Task: estimate the r2SCAN with spin–orbit coupling result for electrons in ferruccite (NaBF4) (space group Cmcm).
Answer: (S²σ/τ)_max at T = 300 K 3.3 ×10¹⁰ W/(m K² s), (S²σ/τ)_max at T = 600 K 9.3 ×10¹⁰ W/(m K² s) and (S²σ/τ)_max at T = 900 K 17 ×10¹⁰ W/(m K² s)

Task: estimate the r2SCAN with spin–orbit coupling result for electrons in CsCl-type TlI (space group Pm-3m) (remark: The undoped crystal's own electrons and holes change the coefficient by 10 μV/K or more up to 10¹⁸ per cm³ at 900 K, and the second set's often at heavier doping and lower temperature too. Those values hang on the gap, and on giving electrons and holes the same relaxation time. r2SCAN usually makes a gap too narrow. HSE06 gives these bands a gap of 1.26 eV).
Answer: (S²σ/τ)_max at T = 300 K 2.1 ×10¹⁰ W/(m K² s), (S²σ/τ)_max at T = 600 K 5.8 ×10¹⁰ W/(m K² s) and (S²σ/τ)_max at T = 900 K 11 ×10¹⁰ W/(m K² s)